{"formula": "ordered ZrRhAs₀.₇₅P₀.₂₅", "sg": "#215", "xc": "DFT-LDA", "formation energy referenced to the F-43m phases of ZrRhAs and ZrRhP [meV atom⁻¹]": 3.006}